{"compound": "Au1 Nd2 O1 P2", "space_group": "C2/m", "method": "DFT (r2SCAN)", "450 nm reflectance [%]": 36, "550 nm reflectance [%]": 38, "633 nm reflectance [%]": 35, "650 nm reflectance [%]": 36}
{"compound": "Zr2Ni3 intermetallic", "space_group": "Fdd2", "method": "DFT (r2SCAN)", "450 nm reflectance [%]": 55, "550 nm reflectance [%]": 59, "633 nm reflectance [%]": 59, "650 nm reflectance [%]": 59}
{"compound": "Y2CoCu intermetallic", "space_group": "Amm2", "method": "DFT (r2SCAN)", "450 nm reflectance [%]": 53, "550 nm reflectance [%]": 57, "633 nm reflectance [%]": 55, "650 nm reflectance [%]": 56}
{"compound": "Ho2Pd2In intermetallic", "space_group": "P4/mbm", "method": "DFT (r2SCAN)", "450 nm reflectance [%]": 49, "550 nm reflectance [%]": 48, "633 nm reflectance [%]": 52, "650 nm reflectance [%]": 53}
{"compound": "TaIrGa intermetallic", "space_group": "P-6m2", "method": "DFT (r2SCAN)", "450 nm reflectance [%]": 59, "550 nm reflectance [%]": 48, "633 nm reflectance [%]": 43, "650 nm reflectance [%]": 43}
{"compound": "HfAg4Zn5 intermetallic", "space_group": "P4/mmm", "method": "DFT (r2SCAN)", "450 nm reflectance [%]": 48, "550 nm reflectance [%]": 61, "633 nm reflectance [%]": 80, "650 nm reflectance [%]": 82}
{"compound": "SrAu2GaSn intermetallic", "space_group": "I-4m2", "method": "DFT (r2SCAN)", "450 nm reflectance [%]": 47, "550 nm reflectance [%]": 68, "633 nm reflectance [%]": 73, "650 nm reflectance [%]": 73}
{"compound": "full-Heusler LiRhGa2", "method": "DFT (r2SCAN)", "450 nm reflectance [%]": 42, "550 nm reflectance [%]": 38, "633 nm reflectance [%]": 50, "650 nm reflectance [%]": 57}
{"compound": "SrPt2Sn2", "space_group": "P4/nmm", "method": "DFT (r2SCAN)", "450 nm reflectance [%]": 51, "550 nm reflectance [%]": 64, "633 nm reflectance [%]": 66, "650 nm reflectance [%]": 66}
{"compound": "HoRhSi", "space_group": "Pnma", "method": "DFT (r2SCAN)", "450 nm reflectance [%]": 44, "550 nm reflectance [%]": 47, "633 nm reflectance [%]": 42, "650 nm reflectance [%]": 42}
{"compound": "Ir2Te3 (iridium telluride)", "space_group": "R-3c", "method": "DFT (r2SCAN)", "450 nm reflectance [%]": 51, "550 nm reflectance [%]": 47, "633 nm reflectance [%]": 46, "650 nm reflectance [%]": 47}
{"compound": "BaMgIrAl2 intermetallic", "space_group": "P4/mmm", "method": "DFT (r2SCAN)", "450 nm reflectance [%]": 46, "550 nm reflectance [%]": 45, "633 nm reflectance [%]": 41, "650 nm reflectance [%]": 41}
{"compound": "Ho2Au2In", "space_group": "P4/mbm", "method": "DFT (r2SCAN)", "450 nm reflectance [%]": 48, "550 nm reflectance [%]": 48, "633 nm reflectance [%]": 67, "650 nm reflectance [%]": 67}
{"compound": "Fe5IrSi2 (iron iridium silicide)", "space_group": "P-4m2", "method": "DFT (r2SCAN)", "450 nm reflectance [%]": 54, "550 nm reflectance [%]": 58, "633 nm reflectance [%]": 57, "650 nm reflectance [%]": 57}
{"compound": "Pt2NiSi (platinum nickel silicide)", "space_group": "Fmmm", "method": "DFT (r2SCAN)", "450 nm reflectance [%]": 53, "550 nm reflectance [%]": 56, "633 nm reflectance [%]": 60, "650 nm reflectance [%]": 60}
{"compound": "BaAuSn2As", "space_group": "Cmcm", "method": "r2SCAN+rVV10", "450 nm reflectance [%]": 53, "550 nm reflectance [%]": 52, "633 nm reflectance [%]": 53, "650 nm reflectance [%]": 53}